1. breaking of the Si-O bond in a cluster model of SiO2, Si(OH)3-OSi(OH)3, on reaction with OH⁻ in the aqueous phase, 2 extra explicit H2O, [etchant] = 1 M, associative pathway: DLPNO-CCSD(T)/CBS//B3LYP-D4 plus ωB97M-V/SMD solvation (remark: this method missed its lab check) Gibbs free energy of activation ΔG‡ at 25 °C for the greatest climb from the reactants or any previously reached minimum 47.8 kJ mol⁻¹, lg(k/s⁻¹) per bond from Eyring theory at 25 °C and c(etchant) = 1 mol/L 4.4